Calculated properties

Formula  Symmetry  Case  Theory  Remark  Highest optical phonon frequency at Γ [1/cm]
ZrWSe₂Te₂  P3m1  -  r²SCAN+rVV10  without LO-TO splitting  270
Mg₂GeSe₄  Fd-3m  at 1.5 GPa  DFT (LDA)  without LO-TO splitting  337
Be₂Hg₄TeSe₅  Cm  -  DFT-r2SCAN  without LO-TO splitting  481
Ag₂SnGeAs₂  P1  -  MACE-MPA-0 (machine-learned potential)  without LO-TO splitting  193
SrSiF  R-3m  -  SOGGA11  doubtful: it relaxed to a cell whose proportions differ from the given one's by over 8%; without LO-TO splitting  376
Al₂BPAs₂  P3m1  -  DFT-r2SCAN  without LO-TO splitting  658
TlScF₆  R-3  +3.6% uniaxial strain along [0001]  DFT-r2SCAN  without LO-TO splitting  573
Sn₄Si₃C  P3m1  +2.25% biaxial strain in the (0001) plane, other dimensions held  GFN1-xTB (tight binding)  without LO-TO splitting  538
MgAgAl₄  C2/m  +2.4% biaxial strain in the (001) plane, other dimensions held  PET-OMat-S (machine-learned potential)  without LO-TO splitting  278
Ba₃Ti₂O₇  Fmm2  at 2.5 GPa  DFT-r2SCAN  without LO-TO splitting  626
TiSTe  P-6m2  at 6 GPa  rVV10  without LO-TO splitting  364
SrAgSn  Imm2  -  DFT-PBEsol  without LO-TO splitting  149